Calculated properties

compound, system, functional, remark, "Eem (radiative h⁺ capture, initial charge 0) [eV]"
normal spinel MgAl2O4, substitutional phosphorus on the aluminum site (P_Al), r2SCAN with HSE06 band edges, such peaks were too low in GaN, 2.42